We ran LDA on sphalerite-type AlN with Y occupying 16.7% of the cation sublattice (stress-free, one quasi-random Al40Y8N48 cell) (remark: not checked against measurements) and found that its relative energy (wurtzite phase = 0) is 43.4 meV per formula unit.
When an O atom (bonded to 3 Ga; 3.09 Å from the defect) at an O vacancy (charge +2; the missing O was bonded to 3 Ga and 1 Zn; nearest metals Ga at 1.9 Å, Ga at 2.3 Å, Zn at 2.5 Å, Ga at 2.8 Å and Ga at 3.0 Å) in amorphous Ga-Zn oxide (Ga:Zn = 5:1) is calculated with HSE06 on r2SCAN geometries (remark: such values missed their lab check; a learned potential made the glass; includes a lasting rearrangement of the glass), the nuclear quadrupole coupling constant C_Q of ¹⁷O is 6.79 MHz.
When the gas-phase protonolysis TS for TaCl5 + CH3C(O)OH → Ta(CH3C(O)O)Cl4 + HCl (singlet path) is calculated with ωB97X-D3(BJ), the breaking tantalum–chlorine bond distance is 2.82 angstrom, the MBO of the breaking Ta–Cl bond is 0.33, the breaking hydrogen–oxygen bond distance is 4.04 angstrom, the MBO of the breaking H–O bond is 0.00, the length of the forming Ta–O bond is 1.89 angstrom and the MBO of the forming Ta–O bond is 1.11.
We ran HSE06 (partly with r2SCAN force constants) + T-matrix and Boltzmann transport on the point defect Mo_In in cubic diindium trioxide (C2-symmetric In site, charge +2, 1 unpaired electron, no free-carrier scattering, 1e20 defects/cm³) (remark: the same calculation in r2SCAN missed its lab check on dopants that give free carriers; the defect's scattering is probably a little low; leaves out scattering by the defect's spin or reorientation) and found that its reduction in lattice thermal conductivity at 300 K is 11 % and its additional thermal resistivity at 300 K is 9.6 m K/kW.